When gaseous Zn(NEt2)⁻ (singlet, anion of: (diethylamido)zinc) is calculated with ωB97X-D3(BJ), the Zn–N distance is 2.059 angstrom.

We ran transition-state theory on r²SCAN+rVV10 (no better than guessing on published processes) on the initial uptake of HfI4 with no inhibitor on model W native-oxide surface (amorphous WO3, 4.1 OH sites/nm²) with respect to amorphous SiO2 (4.1 OH sites/nm²) (P_prec = 10 Pa) (remark: this method missed its lab check on sticking probabilities; first steps on ideal surfaces, not a film's selectivity; one patch of a glass that a learned potential made; the reference surface relaxed to a lower form; the slab has a lower form; this approach missed its lab check on selectivity) and found that its orders of magnitude in uptake-rate ratio, oxidized W over SiO2, at 150 °C is 0.0, its orders of magnitude in uptake-rate ratio, oxidized W over SiO2, at 250 °C is -0.1 and its orders of magnitude in uptake-rate ratio, oxidized W over SiO2, at 350 °C is -0.4.

We ran HSE06 on r²SCAN geometries on a Ga atom (bonded to 4 O; 3.96 Å from the defect) at interstitial H (charge -1; as H on metal; nearest metals In at 1.9 Å, In at 2.2 Å, Ga at 2.6 Å, Ga at 2.6 Å and Zn at 2.8 Å) in amorphous InGaZnO4 (remark: such values missed their lab check; a learned potential made the glass; usually not the lowest form at this charge) and found that its ⁷¹Ga quadrupole coupling C_Q (eQV_zz/h) is 20.0 MHz.

We ran rev-vdW-DF2 on a single Ag adatom on bare α-Al2O3(0001) (unreacted with the surface) (remark: the same calculation in r2SCAN+rVV10 missed its lab check) and found that its binding energy relative to the free atom (positive = bound) is 0.65 eV.

We ran HSE06-D3(BJ)//r²SCAN+rVV10 on the etch step (*O)3SiH + HF(g) + H2O(g) → (*O)3SiF + H2(g) + H2O(g) (HF replacing H, with H2O as the proton's relay) on α-cristobalite SiO2(101) with 4.9 Si-H per nm² (computational cell spanning 1.63 nm² in the surface plane) and found that its computed E_gap (thin slab, incl. surface states, before reaction) is 8.44 eV, its highest occupied orbital energy of the initial slab on the absolute vacuum scale is -8.95 eV, its lowest unoccupied orbital energy of the initial slab on the absolute vacuum scale is -0.51 eV, its computed transition-state bandgap of the thin slab with surface states is 7.21 eV, its computed Eg (thin slab with surface states, after the step, any gaseous product desorbed) is 8.49 eV and its E_HOMO − E_vac of the slab (after the step, any gaseous product desorbed) is -9.13 eV.

When the gas-phase dissociative electron attachment e⁻ + AcOEt → OEt + CH3CO⁻ (parent molecule: ethyl acetate) is calculated with CCSD(T)//ωB97X-D3(BJ) (remark: not checked against measurements; a structure keeps a stray imaginary mode), the thermodynamic threshold (T = 0 K) is 3.82 eV.

When Ag on Ru's site at the coherent twin boundary on (111) in Ru (space group Fm-3m) is calculated with RPBE on r²SCAN geometries (remark: not checked against measurements; the reference site may not be converged), the E_seg at the site nearest the fault plane, negative for binding is 0.326 eV and the ΔE_seg (most favorable site near the fault, negative = segregation favored) is -0.084 eV.

When the ligand transfer F* + Hacac → acac* + HF, which hands acac to a top Zr atom (originally bonded to 5 F and 3 O) on fluorinated (-111) facet of m-ZrO2 carrying 18.0 F per square nanometre (simulation cell with a 1.33 nm² cross-section parallel to the surface) is calculated with HSE06-D3(BJ)//r²SCAN+rVV10 (remark: not checked against measurements; other bonds change too; the starting site has a lower form; the surface is metastable, as it has a lower form), the net reaction energy including product desorption, relative to the separated reactants is -0.34 eV, the ΔE from separated reactants to adsorbed products, prior to desorption is -0.99 eV and the energy of the desorbed gaseous product relative to its adsorbed state is 0.65 eV.

When 4H-SiC (P63mc) with N on 0.781% of the C sites (3.8×10²⁰ cm⁻³) (periodic array of neutral dopants, site beside 4 Si (hexagonal), at the undoped r2SCAN lattice, site symmetry 3m) is calculated with r2SCAN meta-GGA (remark: not checked against measurements; another form is close in energy, and other methods may prefer it), the mean radius R1 of the first coordination shell of N is 1.913 angstrom, the minimum nearest-neighbour distance of N is 1.911 angstrom, the maximum N–ligand bond length is 1.917 angstrom, the displacement of the N atom from its ideal lattice site is 0.00 angstrom, the mean NN distance dNN of the replaced atom (undoped host) is 1.886 angstrom and the mean Δa/a0 (free cell) is -0.027 %.

When an O atom (neighbours In at 2.05 Å (which has 4 O), In at 2.06 Å (6 O), In at 2.07 Å (6 O); 2.53 Å from the defect) at interstitial H (charge -1; as H on metal; nearest metals Zn at 1.6 Å, In at 1.9 Å, In at 2.9 Å, Zn at 3.1 Å and In at 3.5 Å) in amorphous indium zinc oxide with an atomic In:Zn ratio of 5:1 is calculated with LAK on r²SCAN geometries (remark: such values missed their lab check; a learned potential made the glass; usually not the lowest form at this charge), the C_Q (e²qQ/h) of ¹⁷O is 5.27 MHz and the electric-field-gradient (EFG) asymmetry η is 0.03.

When an F atom (bonded to Hf; one of 2 alike) of intact adsorbed HfF4 on Cu(111) (clean surface) (adsorption density 1.14 nm⁻²) is calculated with r²SCAN ΔSCF on r²SCAN+rVV10 geometries (remark: its lab check passed, but had no case like this), the binding energy of the F 1s photoemission line (zero at the Fermi level, calibrated using one measured line) is 684.71 eV.

When the gas-phase dissociation AlMe2(vinyl)⁻ → AlMe(vinyl)⁻ + CH3 is calculated with ωB97M-V//ωB97X-D3(BJ) (remark: not checked against measurements; the ion is at best metastable), the energy of dissociation at 0 K is 2.50 eV.

We ran LAK on r²SCAN geometries on an O atom (bonded to 3 Ga; 3.17 Å from the defect) at interstitial H (charge +1; as a hydroxyl; nearest metals Ga at 2.3 Å, Ga at 2.3 Å, Ga at 2.8 Å, Ga at 2.8 Å and Ga at 3.2 Å) in amorphous Ga2O3 (remark: such values missed their lab check; a learned potential made the glass) and found that its C_Q (e²qQ/h) of ¹⁷O is 5.26 MHz.

We ran ωB97M-V//ωB97X-D3(BJ) on the breakup of free HCOCl⁻ (a cluster of weakly interacting fragments) into the HCO⁻ anion and neutral Cl (remark: not checked against measurements) and found that its energy of dissociation at 0 K is 3.85 eV.

When a vanadium-on-In substitution in zincblende InP (charge state 0, 2 unpaired spins) is calculated with PBEsol (partly with r²SCAN force constants) + T-matrix and Boltzmann transport (remark: the same calculation in r2SCAN missed its lab check; leaves out scattering by the defect's spin or reorientation), the lattice thermal conductivity (LTC) with 1 × 10^17 defects/cm^3 at T = 300 K is 51.1 W/m·K, the phonon thermal conductivity at 300 K and a defect density of 1 × 10¹⁸ cm⁻³ is 50.4 W/m·K, the lattice thermal conductivity at 300 K for a defect concentration of 1 × 10¹⁹ cm⁻³ is 45.1 W/m·K, the lattice heat conductivity for 1 × 10²⁰ defects per cubic centimetre at 300 K is 27.0 W/m·K and the κph (T = 300 K, n_def = 1 × 10²¹ cm⁻³) is 11.7 W/m·K.

We ran B2GP-PLYP-D3(BJ)//ωB97X-D3(BJ) on the gas-phase dissociation Se(SiMe3) → Se + SiMe3 (remark: not checked against measurements) and found that its bond dissociation energy at 0 K is 3.42 eV.

When the point defect Co_Si in ordered Ge0.25Si0.75 (space group P-4m2, No. 115) (ordered alloy, 1c site with 4 Si nearest neighbors at an average distance of 2.36 Å) is calculated with r²SCAN with HSE06 band edges (remark: less sure for a partly filled d or f shell; this method missed its lab check), the charge-state transition level (+/0) referenced to the VBM is 0.29 eV, the charge-state transition level (+/0) under the CBM is 0.63 eV, the charge-state transition level (0/−) referenced to the VBM is 0.65 eV and the charge-state transition level (0/−) under the CBM is 0.28 eV.

We ran r2SCAN meta-GGA on an O vacancy holding two H in amorphous In-Ga-Zn oxide (In:Ga:Zn = 5:1:3) (mean over sites, Fermi level at the conduction band minimum, against ½O2 and ½H2) (remark: a learned potential made the glass; not checked against measurements) and found that its ΔEf (charge +2) is 1.56 eV and its ΔEf (charge 0) is 3.77 eV.

When one Pd atom adsorbed on 6% biaxially tensile-strained free-standing pristine graphene (in its adsorbed configuration) is calculated with r²SCAN+rVV10 (remark: this method missed its lab check), the out-of-plane distance from the centre plane of the sheet is 2.00 angstrom.

When perovskite-phase SrTiO3 with 2 interstitial hydrogen and 1 strontium vacancy for every 8 formula units (min-energy config. found, stress = 0, SG Pm) is calculated with HSE06 on r²SCAN+rVV10 geometries (remark: not checked against measurements), the computed electronic band gap is 3.58 eV.

We ran r2SCAN meta-GGA on diffusion of the Si vacancy along the (114)[1-10] symmetric tilt grain boundary in C11b WSi2 (remark: not checked against measurements) and found that its migration barrier along [1-10] is 0.46 eV, its migration barrier along [22-1] is 2.24 eV, its lowest activation energy for migration along the boundary minus that in the bulk is -0.23 eV and its migration barrier in the easiest direction minus the bulk's, plus the segregation energy is -2.38 eV.

When an O atom (bonded to 3 In and 1 Zn; 3.91 Å from the defect) at interstitial H (charge -1; as a hydroxyl; nearest metals In at 2.6 Å, In at 2.7 Å, In at 2.7 Å, Zn at 2.9 Å and Zn at 3.1 Å) in amorphous indium zinc oxide with an atomic In:Zn ratio of 1:1 is calculated with LAK on r²SCAN geometries (remark: such values missed their lab check; a learned potential made the glass; metals trap two of the electrons, and in HSE06 such forms are almost never as stable as charge +1; includes a lasting rearrangement of the glass), the C_Q (e²qQ/h) of ¹⁷O is -1.52 MHz.

When the (C_N–P_Si) defect complex in β-Si3N4 (q = 0, point group C1) is calculated with RPBE at r²SCAN's lattice, the bond length r(C–P) in the defect centre is 1.664 angstrom.

We ran RPBE//PBE0-D3(BJ) on the gas-phase reaction Al(acac)I2 → Al(CH3C(O)CHC(CH2)O)I + HI (acac: acetylacetonate) (remark: not checked against measurements) and found that its ΔH_rxn at 298 K is 247.5 kJ/mol.